Simulation summary

transition-state theory with Eckart tunneling on PW6B95-D3(BJ)//ωB97X-D3(BJ) gives the WOF3 + SiH3F abstraction channel of the gas-phase WOF4 + SiH3 reaction (remark: not checked against measurements; a lower saddle may exist; strong spin-orbit coupling is left out) a common logarithm of the high-pressure limiting rate coefficient in cm³ molecule⁻¹ s⁻¹ at 100 °C of -15.5, a common logarithm of the high-pressure limiting rate coefficient in cm³ molecule⁻¹ s⁻¹ at 200 °C of -15.0, a common logarithm of the high-pressure limiting rate coefficient in cm³ molecule⁻¹ s⁻¹ at 300 °C of -14.7 and a common logarithm of the high-pressure limiting rate coefficient in cm³ molecule⁻¹ s⁻¹ at 400 °C of -14.4.
transition-state theory with Eckart tunneling on PW6B95-D3(BJ)//ωB97X-D3(BJ) gives the abstraction reaction Si(CH3)4 + O → Si(CH2)(CH3)3 + OH in the gas phase a common logarithm of the high-pressure limiting rate coefficient in cm³ molecule⁻¹ s⁻¹ at 100 °C of -11.9, a common logarithm of the high-pressure limiting rate coefficient in cm³ molecule⁻¹ s⁻¹ at 200 °C of -11.8, a common logarithm of the high-pressure limiting rate coefficient in cm³ molecule⁻¹ s⁻¹ at 300 °C of -11.6 and a common logarithm of the high-pressure limiting rate coefficient in cm³ molecule⁻¹ s⁻¹ at 400 °C of -11.5.
transition-state theory with Eckart tunneling on CCSD(T)//ωB97X-D3(BJ) predicts that the homogeneous gas reaction in which W(CO)5 oxidatively adds HBr to afford WHBr(CO)5 (remark: the same calculation in ωB97M-V missed its lab check on rates; in ωB97M-V at 300 °C it's limited by collisions, so only an upper bound; part of the path wasn't followed, so the barrier may be higher; overstated, as the saddle lies below the reactants; may be far slower at low pressure; its basis overbinds saddles with such heavy atoms, so the barrier is probably too low) has a common logarithm of the high-pressure limiting rate coefficient in cm³ molecule⁻¹ s⁻¹ at 100 °C of -9.6, a common logarithm of the high-pressure limiting rate coefficient in cm³ molecule⁻¹ s⁻¹ at 200 °C of -9.5, a common logarithm of the high-pressure limiting rate coefficient in cm³ molecule⁻¹ s⁻¹ at 300 °C of -9.5 and a common logarithm of the high-pressure limiting rate coefficient in cm³ molecule⁻¹ s⁻¹ at 400 °C of -9.5.
transition-state theory with Eckart tunneling on r2SCAN-D4//ωB97X-D3(BJ) gives the gas-phase ligand exchange Al(CH3)2Cl + Si(CH3)3(N(CH3)2) → Al(N(CH3)2)(CH3)2 + SiCl(CH3)3 (remark: not checked against measurements) a common logarithm of the high-pressure limiting rate coefficient in cm³ molecule⁻¹ s⁻¹ at 100 °C of -22.1, a common logarithm of the high-pressure limiting rate coefficient in cm³ molecule⁻¹ s⁻¹ at 200 °C of -21.0, a common logarithm of the high-pressure limiting rate coefficient in cm³ molecule⁻¹ s⁻¹ at 300 °C of -20.2 and a common logarithm of the high-pressure limiting rate coefficient in cm³ molecule⁻¹ s⁻¹ at 400 °C of -19.7.
transition-state theory with Eckart tunneling on CCSD(T)//ωB97X-D3(BJ) gives the Ti(CH2)Cl3 + CH4 abstraction channel of the gas-phase Ti(CH3)Cl3 + CH3 reaction (remark: not checked against measurements; its basis overbinds saddles with such heavy atoms, so the barrier is probably too low) a common logarithm of the high-pressure limiting rate coefficient in cm³ molecule⁻¹ s⁻¹ at 100 °C of -17.5, a common logarithm of the high-pressure limiting rate coefficient in cm³ molecule⁻¹ s⁻¹ at 200 °C of -16.7, a common logarithm of the high-pressure limiting rate coefficient in cm³ molecule⁻¹ s⁻¹ at 300 °C of -16.1 and a common logarithm of the high-pressure limiting rate coefficient in cm³ molecule⁻¹ s⁻¹ at 400 °C of -15.6.
transition-state theory with Eckart tunneling on PBE0-D3(BJ)//ωB97X-D3(BJ) predicts that the gas-phase protolysis Nb(N(CH3)2)5 + CH3CH(CH3)OH → Nb(CH3CH(CH3)O)(N(CH3)2)4 + HN(CH3)2 (remark: the same calculation in ωB97M-V missed its lab check on rates; overstated, as the saddle lies below the reactants) has a common logarithm of the high-pressure limiting rate coefficient in cm³ molecule⁻¹ s⁻¹ at 100 °C of -15.7, a common logarithm of the high-pressure limiting rate coefficient in cm³ molecule⁻¹ s⁻¹ at 200 °C of -16.0, a common logarithm of the high-pressure limiting rate coefficient in cm³ molecule⁻¹ s⁻¹ at 300 °C of -16.1 and a common logarithm of the high-pressure limiting rate coefficient in cm³ molecule⁻¹ s⁻¹ at 400 °C of -16.2.
transition-state theory with Eckart tunneling on PW6B95-D3(BJ)//ωB97X-D3(BJ) predicts that the protolytic ligand substitution of Ti(CH3)Cl3(g) with HN(CH3)2(g) that produces Ti(N(CH3)2)Cl3(g) and releases CH4(g) (remark: the same calculation in ωB97M-V missed its lab check on rates) has a common logarithm of the high-pressure limiting rate coefficient in cm³ molecule⁻¹ s⁻¹ at 100 °C of -21.9, a common logarithm of the high-pressure limiting rate coefficient in cm³ molecule⁻¹ s⁻¹ at 200 °C of -20.6, a common logarithm of the high-pressure limiting rate coefficient in cm³ molecule⁻¹ s⁻¹ at 300 °C of -19.6 and a common logarithm of the high-pressure limiting rate coefficient in cm³ molecule⁻¹ s⁻¹ at 400 °C of -18.9.
transition-state theory with Eckart tunneling on PBE0-D3(BJ)//ωB97X-D3(BJ) predicts that the gas-phase protolysis Pt(CH3)2(cod) + HN(CH3)2 → Pt(N(CH3)2)(CH3)(cod) + CH4 (cod: 1,5-cyclooctadiene) (remark: the same calculation in ωB97M-V missed its lab check on rates) has a common logarithm of the high-pressure limiting rate coefficient in cm³ molecule⁻¹ s⁻¹ at 100 °C of -35.5, a common logarithm of the high-pressure limiting rate coefficient in cm³ molecule⁻¹ s⁻¹ at 200 °C of -31.5, a common logarithm of the high-pressure limiting rate coefficient in cm³ molecule⁻¹ s⁻¹ at 300 °C of -28.8 and a common logarithm of the high-pressure limiting rate coefficient in cm³ molecule⁻¹ s⁻¹ at 400 °C of -26.8.
transition-state theory with Eckart tunneling on ωB97M-V//ωB97X-D3(BJ) predicts that the homogeneous gas reaction in which IrCl3 oxidatively adds SiH2Cl2 to afford IrH(SiHCl2)Cl3 (remark: this method missed its lab check on rates; overstated, as the saddle lies below the reactants; may be far slower at low pressure; another path may be far faster; strong spin-orbit coupling is left out) has a common logarithm of the high-pressure limiting rate coefficient in cm³ molecule⁻¹ s⁻¹ at 100 °C of -10.1, a common logarithm of the high-pressure limiting rate coefficient in cm³ molecule⁻¹ s⁻¹ at 200 °C of -11.1, a common logarithm of the high-pressure limiting rate coefficient in cm³ molecule⁻¹ s⁻¹ at 300 °C of -11.7 and a common logarithm of the high-pressure limiting rate coefficient in cm³ molecule⁻¹ s⁻¹ at 400 °C of -12.2.
transition-state theory with Eckart tunneling on PBE0-D3(BJ)//ωB97X-D3(BJ) predicts that the gas-phase conversion of MoOClI3 to MoOI4 via protonolysis by HI with release of HCl (remark: the same calculation in ωB97M-V missed its lab check on rates; part of the path wasn't followed, so the barrier may be higher) has a common logarithm of the high-pressure limiting rate coefficient in cm³ molecule⁻¹ s⁻¹ at 100 °C of -18.4, a common logarithm of the high-pressure limiting rate coefficient in cm³ molecule⁻¹ s⁻¹ at 200 °C of -17.5, a common logarithm of the high-pressure limiting rate coefficient in cm³ molecule⁻¹ s⁻¹ at 300 °C of -16.9 and a common logarithm of the high-pressure limiting rate coefficient in cm³ molecule⁻¹ s⁻¹ at 400 °C of -16.5.
transition-state theory with Eckart tunneling on r2SCAN-D4//ωB97X-D3(BJ) gives the abstraction reaction Zn(C2H5)2 + O → Zn(CH3CH)(C2H5) + OH in the gas phase (remark: in ωB97M-V at 300 °C it's limited by collisions, so only an upper bound; overstated, as the saddle lies below the reactants; the pair may be trapped as a complex) a common logarithm of the high-pressure limiting rate coefficient in cm³ molecule⁻¹ s⁻¹ at 100 °C of -9.2, a common logarithm of the high-pressure limiting rate coefficient in cm³ molecule⁻¹ s⁻¹ at 200 °C of -9.2, a common logarithm of the high-pressure limiting rate coefficient in cm³ molecule⁻¹ s⁻¹ at 300 °C of -9.1 and a common logarithm of the high-pressure limiting rate coefficient in cm³ molecule⁻¹ s⁻¹ at 400 °C of -9.1.
transition-state theory with Eckart tunneling on PBE0-D3(BJ)//ωB97X-D3(BJ) predicts that the gas-phase ligand exchange MoH2(EtCp)2 + Zn(C2H5)2 → MoH(C2H5)(EtCp)2 + ZnH(C2H5) (remark: not checked against measurements) has a common logarithm of the high-pressure limiting rate coefficient in cm³ molecule⁻¹ s⁻¹ at 100 °C of -42.1, a common logarithm of the high-pressure limiting rate coefficient in cm³ molecule⁻¹ s⁻¹ at 200 °C of -36.7, a common logarithm of the high-pressure limiting rate coefficient in cm³ molecule⁻¹ s⁻¹ at 300 °C of -33.1 and a common logarithm of the high-pressure limiting rate coefficient in cm³ molecule⁻¹ s⁻¹ at 400 °C of -30.6.